Simulation summary

r2SCAN gives a Cl_i center in Ir (iridium) (Fm-3m) (HCl and H2 partial pressures of 1 bar each, compound formation neglected) (remark: not checked against measurements; the small cell strains the interstitial, raising its energy) a log10 of the chlorine solubility (atoms per host atom) at 100 °C of -130.7, a log10 of the chlorine solubility (atoms per host atom) at 400 °C of -74.9 and a log10 of the chlorine solubility (atoms per host atom) at 800 °C of -49.0.
RPBE on rescaled r²SCAN geometries gives a Cl_i center in Pd (palladium) (Fm-3m) (P_Cl2 = 1 bar, solid solution only, compounds not considered) (remark: not checked against measurements; run without spin, though r2SCAN would give the crystal moments) a log10 of the chlorine solubility (atoms per host atom) at 100 °C of -50.8, a log10 of the chlorine solubility (atoms per host atom) at 400 °C of -30.3 and a log10 of the chlorine solubility (atoms per host atom) at 800 °C of -20.8.
r2SCAN predicts that a Cl_i center in intermetallic ScAl (Pm-3m) (P_Cl2 = 1 bar, solid solution only, compounds not considered) (remark: not checked against measurements) has a log10 of the chlorine solubility (atoms per host atom) at 100 °C of -16.5, a log10 of the chlorine solubility (atoms per host atom) at 400 °C of -11.2 and a log10 of the chlorine solubility (atoms per host atom) at 800 °C of -8.7.
PBEsol on rescaled r²SCAN geometries gives the Cl–vacancy complex in Cu (copper) (Fm-3m) (equilibrium vacancies, 1 bar Cl2, compound formation excluded) (remark: not checked against measurements) a log10 of the chlorine solubility (atoms per host atom) at 100 °C of -25.7, a log10 of the chlorine solubility (atoms per host atom) at 400 °C of -15.7 and a log10 of the chlorine solubility (atoms per host atom) at 800 °C of -11.0.